Calculated properties

indium(I) bromide [Cmcm]; r²SCAN+rVV10; largest principal effective mass of holes: 1.01 m0; separation ΔE between the top valence band and the next lower band at the hole band edge: 1.68 eV; minimum interband spacing to the next-higher band over near-edge electron states: 1.27 eV; closest approach in energy of the top valence band to the next lower band around the VBM: 1.46 eV
BeCaPH [P4/nmm]; a calculation of effective masses (r²SCAN on HSE06's structure, without spin-orbit coupling) (remark: or more); largest principal effective mass of holes: 50 m0
Pb$_2$Na$_2$O$_3$ [I2$_1$3]; r2SCAN meta-GGA; largest principal effective mass of holes: 0.23 m0; separation ΔE between the top valence band and the next lower band at the hole band edge: 2.10 eV; minimum interband spacing to the next-higher band over near-edge electron states: 0.59 eV; closest approach in energy of the top valence band to the next lower band around the VBM: 1.91 eV; mean effective mass m* of the heavier charge carrier: 0.39 m0
Ba2Cd2SbAs2 [C2/m]; r²SCAN+rVV10; largest principal effective mass of holes: 6.10 m0; separation ΔE between the top valence band and the next lower band at the hole band edge: 0.50 eV; minimum interband spacing to the next-higher band over near-edge electron states: 0.39 eV; closest approach in energy of the top valence band to the next lower band around the VBM: 0.31 eV; mean effective mass m* of the heavier charge carrier: 0.36 m0; electron vs. hole anisotropy contrast: 5.7
FeTlS$_2$ [C2/m]; r²SCAN+rVV10; largest principal effective mass of holes: 4.55 m0; separation ΔE between the top valence band and the next lower band at the hole band edge: 0.32 eV; minimum interband spacing to the next-higher band over near-edge electron states: 0.00 eV; closest approach in energy of the top valence band to the next lower band around the VBM: 0.06 eV
Cu$_2$CsCl$_3$ [Cmcm]; r²SCAN+rVV10; largest principal effective mass of holes: 44.82 m0; separation ΔE between the top valence band and the next lower band at the hole band edge: 0.12 eV; minimum interband spacing to the next-higher band over near-edge electron states: 1.56 eV; closest approach in energy of the top valence band to the next lower band around the VBM: 0.00 eV; energy separation between the CBM and the opposite-spin conduction band edge: 0.00 eV; energy separation between the VBM and the opposite-spin valence band edge: 0.00 eV
Li3AgS2 [Ibam]; r²SCAN+rVV10; largest principal effective mass of holes: 0.99 m0; separation ΔE between the top valence band and the next lower band at the hole band edge: 0.53 eV; minimum interband spacing to the next-higher band over near-edge electron states: 0.43 eV; closest approach in energy of the top valence band to the next lower band around the VBM: 0.46 eV
CaTa2O6 [Pnma]; r2SCAN meta-GGA; largest principal effective mass of holes: 12.38 m0; separation ΔE between the top valence band and the next lower band at the hole band edge: 0.14 eV; minimum interband spacing to the next-higher band over near-edge electron states: 0.07 eV; closest approach in energy of the top valence band to the next lower band around the VBM: 0.00 eV; energy separation between the CBM and the opposite-spin conduction band edge: 0.00 eV; energy separation between the VBM and the opposite-spin valence band edge: 0.00 eV
AgSeF$_5$ [P4]; r2SCAN meta-GGA; largest principal effective mass of holes: 40 m0; separation ΔE between the top valence band and the next lower band at the hole band edge: 1.15 eV; minimum interband spacing to the next-higher band over near-edge electron states: 0.95 eV; closest approach in energy of the top valence band to the next lower band around the VBM: 1.06 eV; r2SCAN hole effective mass averaged in the layer plane: 0.82 m0
infinite-layer SrFeO2 [P4/mmm]; r²SCAN+rVV10 (remark: or more); largest principal effective mass of holes: 50 m0
α-manganese sulfide; r²SCAN+rVV10; largest principal effective mass of holes: 0.43 m0; separation ΔE between the top valence band and the next lower band at the hole band edge: 0.00 eV; minimum interband spacing to the next-higher band over near-edge electron states: 0.90 eV; closest approach in energy of the top valence band to the next lower band around the VBM: 0.00 eV
BiLiOI$_2$ [P4/nmm]; r2SCAN meta-GGA (remark: or more); largest principal effective mass of holes: 50 m0
In$_2$Zn$_4$O$_7$ [P6$_3$/mmc]; r2SCAN meta-GGA (remark: or more); largest principal effective mass of holes: 50 m0
TaLi$_5$O$_5$ [C2/m]; r2SCAN meta-GGA; largest principal effective mass of holes: 12.65 m0; separation ΔE between the top valence band and the next lower band at the hole band edge: 0.26 eV; minimum interband spacing to the next-higher band over near-edge electron states: 0.04 eV; closest approach in energy of the top valence band to the next lower band around the VBM: 0.05 eV; energy separation between the CBM and the opposite-spin conduction band edge: 0.00 eV; energy separation between the VBM and the opposite-spin valence band edge: 0.00 eV
sodium iron arsenide [P4/nmm]; r2SCAN meta-GGA; largest principal effective mass of holes: 13.14 m0; separation ΔE between the top valence band and the next lower band at the hole band edge: 0.83 eV; minimum interband spacing to the next-higher band over near-edge electron states: 0.07 eV; closest approach in energy of the top valence band to the next lower band around the VBM: 0.65 eV
KSbO$_2$ [C2/c]; r2SCAN meta-GGA; largest principal effective mass of holes: 10.14 m0; separation ΔE between the top valence band and the next lower band at the hole band edge: 1.15 eV; minimum interband spacing to the next-higher band over near-edge electron states: 1.63 eV; closest approach in energy of the top valence band to the next lower band around the VBM: 0.95 eV; energy separation between the CBM and the opposite-spin conduction band edge: 0.00 eV; energy separation between the VBM and the opposite-spin valence band edge: 0.00 eV
CaBaS$_2$ [R$\bar{3}$m]; r2SCAN meta-GGA; largest principal effective mass of holes: 1.02 m0; separation ΔE between the top valence band and the next lower band at the hole band edge: 0.08 eV; minimum vertical separation between the two lowest conduction bands near the CBM: 2.96 eV; closest approach in energy of the top valence band to the next lower band around the VBM: 0.03 eV
tetragonal SiS2 [I-42d]; r2SCAN meta-GGA; largest principal effective mass of holes: 1.43 m0; separation ΔE between the top valence band and the next lower band at the hole band edge: 0.58 eV; minimum vertical separation between the two lowest conduction bands near the CBM: 1.15 eV; closest approach in energy of the top valence band to the next lower band around the VBM: 0.19 eV
Pd$_2$ICl$_3$ [P1]; r²SCAN+rVV10; largest principal effective mass of holes: 3.49 m0; separation ΔE between the top valence band and the next lower band at the hole band edge: 0.71 eV; minimum interband spacing to the next-higher band over near-edge electron states: 0.17 eV; closest approach in energy of the top valence band to the next lower band around the VBM: 0.60 eV; maximum electron or hole effective mass over all directions: 3.49 m0; larger of the electron and hole density-of-states effective masses: 1.48 m0
Mg2SbI [R-3m]; r²SCAN+rVV10 (remark: or more); largest principal effective mass of holes: 50 m0
CdBa$_2$Te$_3$ [Pnma]; r²SCAN+rVV10; largest principal effective mass of holes: 2.16 m0; separation ΔE between the top valence band and the next lower band at the hole band edge: 0.07 eV; minimum interband spacing to the next-higher band over near-edge electron states: 0.00 eV; closest approach in energy of the top valence band to the next lower band around the VBM: 0.00 eV; energy separation between the CBM and the opposite-spin conduction band edge: 0.00 eV; energy separation between the VBM and the opposite-spin valence band edge: 0.00 eV
Zn$_5$Te$_4$I$_2$ [P$\bar{4}$m2]; r2SCAN meta-GGA; largest principal effective mass of holes: 3.16 m0; separation ΔE between the top valence band and the next lower band at the hole band edge: 0.00 eV; minimum interband spacing to the next-higher band over near-edge electron states: 0.71 eV; closest approach in energy of the top valence band to the next lower band around the VBM: 0.00 eV; r2SCAN mean in-plane electron effective mass m$_e$*: 0.16 m0
vacancy-ordered double perovskite cesium tellurium iodide; r²SCAN+rVV10; largest principal effective mass of holes: 1.32 m0; separation ΔE between the top valence band and the next lower band at the hole band edge: 0.00 eV; minimum interband spacing to the next-higher band over near-edge electron states: 1.27 eV; closest approach in energy of the top valence band to the next lower band around the VBM: 0.00 eV; energy separation between the CBM and the opposite-spin conduction band edge: 0.00 eV; energy separation between the VBM and the opposite-spin valence band edge: 0.00 eV
AgNO$_3$·H$_2$O [C2]; r²SCAN+rVV10 (remark: or more); largest principal effective mass of holes: 50 m0
GaHg$_2$LiS$_4$ [I$\bar{4}$2m]; r2SCAN meta-GGA; largest principal effective mass of holes: 0.94 m0; separation ΔE between the top valence band and the next lower band at the hole band edge: 0.00 eV; minimum interband spacing to the next-higher band over near-edge electron states: 2.68 eV; closest approach in energy of the top valence band to the next lower band around the VBM: 0.00 eV; energy separation between the CBM and the opposite-spin conduction band edge: 0.00 eV; energy separation between the VBM and the opposite-spin valence band edge: 0.00 eV
AlGaGeO$_5$ [Cc]; r2SCAN meta-GGA; largest principal effective mass of holes: 5.02 m0; separation ΔE between the top valence band and the next lower band at the hole band edge: 0.27 eV; minimum interband spacing to the next-higher band over near-edge electron states: 2.61 eV; closest approach in energy of the top valence band to the next lower band around the VBM: 0.00 eV
silver antimony selenide [Fd$\bar{3}$m]; r2SCAN meta-GGA; largest principal effective mass of holes: 0.36 m0; separation ΔE between the top valence band and the next lower band at the hole band edge: 0.01 eV; minimum interband spacing to the next-higher band over near-edge electron states: 0.00 eV; closest approach in energy of the top valence band to the next lower band around the VBM: 0.00 eV; energy separation between the CBM and the opposite-spin conduction band edge: 0.00 eV; energy separation between the VBM and the opposite-spin valence band edge: 0.00 eV
foordite tin niobate; r2SCAN meta-GGA; largest principal effective mass of holes: 5.33 m0; separation ΔE between the top valence band and the next lower band at the hole band edge: 1.21 eV; minimum interband spacing to the next-higher band over near-edge electron states: 0.09 eV; closest approach in energy of the top valence band to the next lower band around the VBM: 1.00 eV; energy separation between the CBM and the opposite-spin conduction band edge: 0.00 eV; energy separation between the VBM and the opposite-spin valence band edge: 0.00 eV
Ba3P4 [Fdd2]; r²SCAN+rVV10; largest principal effective mass of holes: 1.05 m0; separation ΔE between the top valence band and the next lower band at the hole band edge: 0.31 eV; minimum interband spacing to the next-higher band over near-edge electron states: 0.00 eV; closest approach in energy of the top valence band to the next lower band around the VBM: 0.21 eV; N$_v$*K* (holes): 0.90
AlPbI$_5$ [I$\bar{4}$]; r²SCAN+rVV10; largest principal effective mass of holes: 6.33 m0; separation ΔE between the top valence band and the next lower band at the hole band edge: 0.44 eV; minimum interband spacing to the next-higher band over near-edge electron states: 0.22 eV; closest approach in energy of the top valence band to the next lower band around the VBM: 0.36 eV; limited electron density-of-states effective mass: 1.59 m0
Al$_2$CaSiO$_6$ [P2$_1$/c]; r2SCAN meta-GGA; largest principal effective mass of holes: 16.72 m0; separation ΔE between the top valence band and the next lower band at the hole band edge: 0.12 eV; minimum interband spacing to the next-higher band over near-edge electron states: 1.40 eV; closest approach in energy of the top valence band to the next lower band around the VBM: 0.00 eV; energy separation between the CBM and the opposite-spin conduction band edge: 0.00 eV; energy separation between the VBM and the opposite-spin valence band edge: 0.00 eV
Cr$_3$BiS$_6$ [C2/m]; r²SCAN+rVV10; largest principal effective mass of holes: 1.82 m0; separation ΔE between the top valence band and the next lower band at the hole band edge: 0.57 eV; minimum interband spacing to the next-higher band over near-edge electron states: 0.30 eV; closest approach in energy of the top valence band to the next lower band around the VBM: 0.27 eV